DFT results

(100)-oriented LaZnSbO surface in P4/nmm, 8.5 Å film | GGA-PBE | ionization potential (IP): 3.00 eV
(111)-oriented Li2O surface in Fm-3m, 10.7 Å film | GGA-PBEsol | ionization potential (IP): 3.98 eV
(11-20)-oriented w-BN surface, 5.1 Å film | GGA-PBEsol | ionization potential (IP): 6.62 eV
CsKBr2 in R-3m, (11-20) surface, 5.0 Å film | GGA-PBE | ionization potential (IP): 5.66 eV